DFT results

[r2SCAN+rVV10] C24H12 in P21/c: b-axis electron effective mass = 2.8 m0, conduction-band effective mass at 4° from the a axis = 3.4 m0, conduction-band effective mass at 4° from the normal to the (001) plane = 32 m0
[r2SCAN shifted to the HSE06 gap] Na2S2O6 (sodium dithionate) in P-31m, trigonal: refractive index in the long-wavelength limit = 1.59, optical dielectric constant = 2.52, n(589 nm) = 1.60, optical birefringence (λ → ∞) = 0.010, optical anisotropy Δn (589 nm) = 0.017, Abbe number = 55
[DFT-HSE06] Ba2SrUO6 in R-3: calculated bandgap energy = 4.21 eV
[DFT-r2SCAN] NiPdGa2 in P21: Ni 3d projected DOS at the Fermi level (states/eV per Ni atom) = 0.45, Pd 4d projected DOS at the Fermi level (states/eV per Pd atom) = 0.15, Ga 4s projected DOS at the Fermi level (states/eV per Ga atom) = 0.055, Ga 4p projected DOS at the Fermi level (states/eV per Ga atom) = 0.21
[r2SCAN+rVV10] CaPaCl6 in C2/m, monoclinic: magnitude of the Pa spin magnetic moment with spin-orbit coupling = 0.86 μB, total ms (with SOC) = 0.93 μB per formula unit
[DFT-r2SCAN] W3Mn in Pm-3n, cubic: CIELAB lightness L* = 83, CIE a* = 1, CIELAB b* (+ yellow, − blue) = 4, C* value in CIELAB color space = 4
[DFT-r2SCAN] Sc2IrGa in P4/mmm, tetragonal: number of 4p electrons per gallium atom in filled states = 2.5, barycentre of the filled part of the Ga 4p band referenced to the Fermi energy = -2.68 eV
[r2SCAN+U] V(SO4)2 in P1: hole effective density of states (Nv) at room temperature = 5.7e+20 per cm³, E(VB) − E(VB−1) in the spin channel of the valence-band maximum = 0.05 eV, absolute energy difference between the majority- and minority-spin VBMs = 0.55 eV